Calculated properties

Cu5Ge (R32, rhombohedral) was studied in MACE-MPA-0 (machine-learned potential), where its wavenumber of the lowest-lying optical phonon at the Brillouin zone centre (negative if imaginary) equals 94.19 cm^-1.

Within BEEF-vdW, Pd2AgZn (Fm-3m) (at 16 GPa) is found to have a wavenumber of the lowest-lying optical phonon at the Brillouin zone centre (negative if imaginary) of 166.8 cm^-1.

Within DFT-r2SCAN, AlNi2Ti (Fm-3m, cubic) is found to have a wavenumber of the lowest-lying optical phonon at the Brillouin zone centre (negative if imaginary) of 116.2 cm^-1.

Within DFT-HSE06, AgPdLu2 (P4/mmm, tetragonal) is found to have a wavenumber of the lowest-lying optical phonon at the Brillouin zone centre (negative if imaginary) of 64.99 cm^-1.